Simulation summary

HISS gives the point defect Ir$_\text{i}$ in wurtzite gallium mononitride (P6$_{3}$mc) (total magnetic moment 0 μB for q = +1 and 1 μB for q = 0) (remark: a lower electronic state was found; such values missed their lab check) an emission linewidth at 0 K for electron capture by the +1 charge state of 0.28 eV and a free-to-bound emission linewidth at 0 K (hole capture in charge state 0) of 0.30 eV.

r2SCAN+rVV10 gives one NO molecule in a-C:H with a hydrogen content of 36 at.% (simulation cell C$_{96}$H$_{54}$) (most stable site in a single supercell, center 1.66 Å from the nearest unperturbed host atom, shortest guest–host distance d(O–H) = 1.96 Å, static) (remark: the glass is a bond-switching model; the search can miss sites where the gas takes an electron or reacts) an overall charge on the molecule by Bader partitioning of -0.28 e, a spin moment on the molecule normalized to the free-molecule value of 1, a molecular bond distance d$_{mol}$ of 1.191 Å, a max. atomic displ. (host atoms) of 0.91 Å and a strain energy of the glass network of 0.22 eV.

ωB97X-D3(BJ) gives the product complex of the gas-phase ligand exchange CoCl2 + AlH3 → CoHCl + AlH2Cl (quartet) a molar entropy at 298 K and 1 bar referenced to the isolated reactants of -125.3 J/(mol K), a r(Cl–Al) for the extra bond linking the two reactants of 2.28 Å, a Mayer bond order (MBO) of the additional Cl–Al bond linking the reactants of 0.64, a total Hirshfeld charge of the reactant 1 fragment of 0.12 e and a sum of atomic spin populations over the first reactant of 2.90.

DD-RSH-CAM gives the point defect As$_\text{i}$ in alpha-germanium(II) selenide (Pnma) (remark: this charge state isn't settled) a nearest-neighbour As–Se distance, charge state +1 of 2.47 Å and a nearest-neighbour As–Se distance, charge state -1 of 2.31 Å.

r2SCAN+rVV10 gives the reaction La(PMe3)* + PMe3(g) → La(PMe3)2* at a top La atom (originally bonded to 8 Cl) on LaCl3(10-10) (1.96 nm² cell) (remark: not checked against measurements; a state may be metastable) a ΔE$_{rxn}$ for the ligand-uptake step of 0.16 eV.

r2SCAN-D4//ωB97X-D3(BJ) gives the gas-phase ion-pair formation e⁻ + W(OMe)3 → W(OMe)2⁺ + OCH3⁻ + e⁻ (remark: not checked against measurements) a thermochemical threshold at 0 K of 8.55 eV.

optB88-vdW//rev-vdW-DF2 predicts that the reaction CH3C(CH3)CH3* → CH3C(CH2)CH3* + H* on Ru(0001) (remark: not checked against measurements) has a ΔE$_{rxn}$ (species adsorbed separately) of -0.64 eV.

rev-vdW-DF2//r2SCAN+rVV10 predicts that the removal of one surface atom as ZnF2(g) on InGaZnO$_{4}$ (amorphous, initially bare) after HF adsorption to a surface coverage of 7.7 per square nanometer (simulation cell with a 1.16 nm² cross-section parallel to the surface) (remark: not checked against measurements; a rebuilt layer, which a real surface needn't reach; an upper bound; one patch of a glass that a learned potential made) has an E$_{rem}$, lowest value among the sites found, any ligands sourced from the surface of 3.03 eV.